| Crystal | Case | Theory | net magnetization [μB/atom] |
|---|---|---|---|
| MnCoSn4 | (100) film, about 10 Å thick, with Al for the outermost Sn | DFT-PBEsol | 0.52 |